CrB [Cmcm], W substituting for Cr, 1 in 12 by revTPSS (remark: doubtful: it includes the strain energy of another functional's geometry) => substitution energy 0.5 eV
orthorhombic TaNb₃C₄ [Pmm2, no. 25], Ti-on-Ta substitution (Ti_{Ta}), substituted fraction x = 1/4 by r2SCAN (remark: doubtful: it includes the strain energy of another functional's geometry) => substitution energy -0.4 eV
GeSi3 [Pmma], P substituting for Si (site 3 of 3), 1 in 24 by r2SCAN (remark: doubtful) => substitution energy 0.3 eV
CdSn5O6 [Pmm2], S substituting for O (site 1 of 4), 1 in 12 by rVV10 => substitution energy 2.1 eV
Co3InSnS2 [R-3m], Al substituting for Sn, 1 in 4 by PW91 (remark: doubtful: it includes the strain energy of another functional's geometry) => substitution energy -0.1 eV
trigonal InGa₃Te₄ [P3m1, no. 156], Fe-on-Ga substitution (Fe_{Ga}) (site 1 of 3), substituted fraction x = 1/12 by LDA (remark: doubtful: it includes the strain energy of another functional's geometry) => substitution energy 2.2 eV
rhombohedral SrCaIr₃O₈ [R3m, no. 160], Cl-on-O substitution (Cl_{O}) (site 3 of 4), substituted fraction x = 1/16 by r2SCAN (remark: doubtful: it includes the strain energy of another functional's geometry) => substitution energy 1.8 eV
trigonal In₂Ga₃AlSb₆ [P3m1, no. 156], Ge-on-Sb substitution (Ge_{Sb}) (site 6 of 6), substituted fraction x = 1/18 by MACE-MPA-0 (machine-learned potential) => substitution energy 0.7 eV
cotunnite-type CaH2 [Pnma], Y substituting for Ca, 1 in 8 by PBE => substitution energy 0.5 eV
rhombohedral Al₂PAs [R3m, no. 160], Se-on-P substitution (Se_{P}), substituted fraction x = 1/7 by PBEsol => substitution energy 0.5 eV
rocksalt TiC, Hf-on-Ti substitution (Hf_{Ti}), substituted fraction x = 1/16 by SevenNet-l3i5 (machine-learned potential) => substitution energy 0.2 eV
t-HfO₂, Cu-on-Hf substitution (Cu_{Hf}), substituted fraction x = 1/8 by PET-OMat-S (machine-learned potential) => substitution energy 11.8 eV
Sc4Ir7Si6 [Im-3m], Ti substituting for Sc, 1 in 8 by PBEsol => substitution energy 0.7 eV
hexagonal TiTaSi₂ [P6̄m2, no. 187], Nb-on-Ta substitution (Nb_{Ta}), substituted fraction x = 1/9 by PBEsol (remark: doubtful) => substitution energy -0.1 eV
trigonal Nb₂W₂S₅Se₃ [P3m1, no. 156], Br-on-Se substitution (Br_{Se}) (site 2 of 3), substituted fraction x = 1/9 by PBE+D3(BJ) => substitution energy -0.6 eV
monoclinic Na₃Ag₂Cl₅ [C2/m, no. 12], Br-on-Cl substitution (Br_{Cl}) (site 1 of 3), substituted fraction x = 1/15 by SevenNet-l3i5 (machine-learned potential) => substitution energy 0.4 eV